Calculated properties

Within rVV10, SnPbGe2Se4 (space group Pm, No. 6) is found to have a mean Sn–neighbor distance (3 nearest neighbors) of 2.827 angstrom and a mean Pb–neighbor distance (3 nearest neighbors) of 2.943 angstrom.